DFT results

We ran r2SCAN+rVV10 on Al(OH)<sub>2</sub>I·2H<sub>2</sub>O in C2/c, monoclinic and found that its stiffness coefficient c<sub>11</sub> is 57.6 GPa, its stiffness coefficient c<sub>12</sub> is 11.8 GPa, its stiffness coefficient c<sub>13</sub> is 26.2 GPa, its stiffness coefficient c<sub>22</sub> is 22.9 GPa, its stiffness coefficient c<sub>23</sub> is 17.3 GPa and its stiffness coefficient c<sub>33</sub> is 52.1 GPa. We ran r2SCAN+rVV10 on C<sub>14</sub>H<sub>12</sub>Cl<sub>3</sub>N<sub>5</sub>Os in C2/c, monoclinic and found that its average Bader charge of Os is 1.86 e, its average Bader charge of C is 0.13 e, its average Bader charge of N is -0.76 e, its average Bader charge of H is 0.16 e and its average Bader charge of Cl is -0.58 e. We ran DFT-r2SCAN on Ca2NiCoN2 in Pmmm and found that its average Bader charge of Ca is 1.43 e, its average Bader charge of Ni is 0.09 e, its average Bader charge of Co is 0.18 e and its average Bader charge of N is -1.57 e. We ran DFT-r2SCAN on Sc4AgGa2Al in R-3m and found that its imaginary part of the dielectric constant due to interband transitions at 0.5 eV is 22, its imaginary part of the dielectric constant due to interband transitions at 0.75 eV is 15, its imaginary part of the dielectric constant due to interband transitions at 1 eV is 21, its imaginary part of the dielectric constant due to interband transitions at 1.25 eV is 25, its imaginary part of the dielectric constant due to interband transitions at 1.5 eV is 28 and its imaginary part of the dielectric constant due to interband transitions at 2 eV is 22. When AgTaMoO<sub>6</sub> in P-31c, trigonal is calculated with DFT-r2SCAN, the average Bader charge of Ag is 0.87 e, the average Bader charge of Ta is 2.99 e, the average Bader charge of Mo is 2.82 e and the average Bader charge of O is -1.11 e. When CaEuTe<sub>2</sub> in R-3m, rhombohedral is calculated with r2SCAN+rVV10, the formation energy per atom is -1.94 eV per atom. We ran DFT-r2SCAN on Y<sub>2</sub>Pt<sub>3</sub>InSi<sub>4</sub> in P-4m2, tetragonal and found that its mean imaginary part of the interband dielectric function from 800 to 2500 nm is 22. We ran DFT-r2SCAN on LaAu<sub>3</sub>In<sub>4</sub> in P4/mmm, tetragonal and found that its real part of the dielectric function at 633 nm is -4.8 and its imaginary part of the dielectric function at 633 nm is 23.